First-principles data

At the PBEsol on HSE06 geometries level, an Ir atom occupying an Al lattice site (IrAl) in sapphire (alumina) (charge +2, spin 1, about C1 symmetry, nucleus: Al with 6 O at 1.79 to 2.12 Å, 2.89 Å from the atom with the most spin) (remark: the isotropic part lacks core polarization) shows an isotropic hyperfine parameter a for ²⁷Al of 6.66 MHz and an axial part b of the aluminum-27 hyperfine interaction (A∥ = A_iso + 2b) of 1.09 MHz.
According to HSE06, a Re atom occupying a Si lattice site (ReSi) in α-quartz silica [P3221] (charge +2, spin 1/2, about C2 symmetry, nucleus: O with 1 Si at 1.73 Å and 1 Re at 1.77 Å, 1.77 Å from the atom with the most spin, mean of 2 alike) has an oxygen-17 hyperfine interaction tensor eigenvalue closest to zero of 10.7 MHz, an intermediate-magnitude principal value of the ¹⁷O hyperfine tensor of 12.6 MHz, a ¹⁷O HFC principal value Aii (greatest in magnitude) of -43.3 MHz and a core-polarization contribution to the ¹⁷O isotropic hyperfine coupling constant of 12.6 MHz.
At the harmonic transition-state theory on rev-vdW-DF2 level, the reaction AlF* + H* → Al* + HF* on Al-terminated D023-ZrAl3(110) (remark: this method missed its lab check on barriers; a lower path, on which other bonds change too, may exist) shows a log10(kf/s⁻¹) at 200 °C, per site at unit coverages of -8.3, a log10(kf/s⁻¹) at 300 °C, per site at unit coverages of -4.5, a log10(kf/s⁻¹) at 400 °C, per site at unit coverages of -1.9 and a base-10 logarithm of the per-site reverse rate constant in s⁻¹ at 300 °C and unit coverages of 9.4.
According to HSE06//r²SCAN+rVV10, GaN(10-10) with 4.1 × 10¹⁴ HF cm⁻² adsorbed, terminated by one F on each top Ga and one H on each top N (0.99 nm² cell) (remark: a rebuilt layer, which a real surface needn't reach) has a shift of the vacuum level from the unmodified surface, relative to the potential deep in the slab of 0.14 eV.